Calculated properties

Within HSE06, Cd2Zn3Te5 [I-4m2] (+3.6% shear strain between [100] and [001]) is found to have a mean nearest-neighbor separation of 2.695 angstrom, a shortest bond length from Zn to its first coordination sphere of 2.660 angstrom and a longest Zn bond length in the first coordination shell of 2.696 angstrom.